{"formula": "Cr3Te4", "case": "nanosheet", "xc": "PBEsol", "formation enthalpy [eV atom⁻¹]": 0.03}
{"formula": "Be3HgS2Te2", "sg": "P3m1, no. 156", "xc": "PBEsol", "formation enthalpy [eV atom⁻¹]": -0.41}
{"formula": "EuRhSi2Tl2", "sg": "Imma, no. 74", "xc": "PBE+U", "formation enthalpy [eV atom⁻¹]": -0.10}
{"formula": "CdZnSn2O6", "sg": "R3", "xc": "PBE", "remark": "doubtful: it includes the strain energy of another functional's geometry", "formation enthalpy [eV atom⁻¹]": -1.41}
{"formula": "ordered GaSe0.5S0.5", "sg": "R3m, no. 160", "xc": "PBEsol+D3(BJ)", "formation enthalpy [eV atom⁻¹]": -0.62}
{"formula": "AuCu2Pt", "sg": "F-43m, no. 216", "xc": "SevenNet-l3i5 (machine-learned potential)", "formation enthalpy [eV atom⁻¹]": 0.04}
{"formula": "BInNSb", "sg": "P3m1, no. 156", "xc": "revTPSS", "remark": "doubtful: it includes the strain energy of another functional's geometry", "formation enthalpy [eV atom⁻¹]": 0.57}
{"formula": "ZnGaAl", "sg": "P4mm", "xc": "r2SCAN", "remark": "doubtful: it includes the strain energy of another functional's geometry", "formation enthalpy [eV atom⁻¹]": 0.11}
{"formula": "CoNiSi2Ta", "sg": "I-4m2, no. 119", "xc": "SevenNet-0 (machine-learned potential)", "remark": "doubtful: it relaxed to a cell whose proportions differ from the given one's by over 8%", "formation enthalpy [eV atom⁻¹]": -0.53}
{"formula": "B2Ga3Sb5", "sg": "R3m, no. 160", "xc": "vdW-DF2", "formation enthalpy [eV atom⁻¹]": 0.22}
{"formula": "zinc metasilicate", "sg": "R32, no. 155", "xc": "PBE+D3(BJ)", "remark": "doubtful: it includes the strain energy of another functional's geometry", "formation enthalpy [eV atom⁻¹]": -2.05, "measured": "ZnSiO3 (phase not stated): formation enthalpy -1260 kJ/mol (298 K)"}
{"formula": "SiGe5Sb8", "sg": "Pm", "xc": "PBE", "formation enthalpy [eV atom⁻¹]": 0.24}
{"formula": "Ag3Li2Na3Se4", "sg": "Cm, no. 8", "xc": "PBE", "formation enthalpy [eV atom⁻¹]": -0.67}
{"formula": "CrH2Sc", "sg": "Pmmm, no. 47", "xc": "PBE", "remark": "doubtful: it includes the strain energy of another functional's geometry", "formation enthalpy [eV atom⁻¹]": -0.10}
{"formula": "Sn7Si5", "sg": "P3m1", "xc": "LDA", "remark": "doubtful: it includes the strain energy of another functional's geometry", "formation enthalpy [eV atom⁻¹]": 0.20}
{"formula": "Al5CoRh4", "sg": "P4/m, no. 83", "xc": "PET-OMat-S (machine-learned potential)", "formation enthalpy [eV atom⁻¹]": -0.98}
{"formula": "klockmannite copper(II) selenide", "sg": "P6_3/mmc, no. 194", "xc": "PET-OMat-S (machine-learned potential)", "remark": "doubtful: it includes the strain energy of another functional's geometry", "formation enthalpy [eV atom⁻¹]": -0.11, "measured": "formation enthalpy -39.5 kJ/mol (298 K)"}
{"formula": "MoAs2", "sg": "C2/m", "case": "started as C2/m", "xc": "PBEsol", "formation enthalpy [eV atom⁻¹]": -0.32}
{"formula": "Ge4Ni2PdPt", "sg": "Pm, no. 6", "xc": "PBEsol", "formation enthalpy [eV atom⁻¹]": -0.41}
{"formula": "AlBi2CoO6", "sg": "Pmm2, no. 25", "xc": "RPBE", "remark": "not the ground state; doubtful: it includes the strain energy of another functional's geometry", "formation enthalpy [eV atom⁻¹]": -1.34}
{"formula": "InGaPAs", "sg": "P3m1", "xc": "PBEsol", "remark": "doubtful: it includes the strain energy of another functional's geometry", "formation enthalpy [eV atom⁻¹]": -0.21}
{"formula": "AlO6Pb2Ta", "sg": "P4/mmm, no. 123", "xc": "PBEsol", "remark": "doubtful: it includes the strain energy of another functional's geometry", "formation enthalpy [eV atom⁻¹]": -2.24}
{"formula": "Ga2NP", "sg": "P-3m1", "xc": "r2SCAN", "formation enthalpy [eV atom⁻¹]": 0.31}
{"formula": "beta-germanium telluride", "xc": "r²SCAN+rVV10", "formation enthalpy [eV atom⁻¹]": -0.02, "measured": "GeTe (R3m): formation enthalpy -32.64 kJ/mol, or -0.16912 eV/atom (298 K)"}
{"formula": "FeNi3", "sg": "I4/mmm, no. 139", "xc": "PBE", "formation enthalpy [eV atom⁻¹]": -0.07}
{"formula": "AlMo", "sg": "P-6m2, no. 187", "xc": "MACE-MPA-0 (machine-learned potential)", "formation enthalpy [eV atom⁻¹]": -0.07}
{"formula": "Ca2SiO4", "sg": "P63mc", "xc": "PBEsol", "formation enthalpy [eV atom⁻¹]": -2.94, "measured": "Ca2SiO4 (phase not stated): formation enthalpy -538 kcal/mol, or -3.333 eV/atom (298 K)"}
{"formula": "ordered Hg0.5Zn0.5Se0.5Te0.5", "sg": "P2, no. 3", "xc": "PBE+D3(BJ)", "remark": "doubtful: it includes the strain energy of another functional's geometry", "formation enthalpy [eV atom⁻¹]": -0.24}
{"formula": "CuPSr", "sg": "P6_3/mmc, no. 194", "xc": "r2SCAN", "formation enthalpy [eV atom⁻¹]": -0.96}
{"formula": "C8HfSi7", "sg": "P3m1, no. 156", "xc": "PET-OMAD-S (machine-learned potential)", "formation enthalpy [eV atom⁻¹]": -0.18}
{"formula": "ordered Mg0.5Zn0.5O", "sg": "P3m1, no. 156", "case": "ordering with P3m1 symmetry, 17% of pairs unlike", "xc": "optB88-vdW", "formation enthalpy [eV atom⁻¹]": -2.35}
{"formula": "ordered Ba0.5Ca0.5TiO3", "sg": "Cmcm, no. 63", "xc": "PBE", "formation enthalpy [eV atom⁻¹]": -3.10}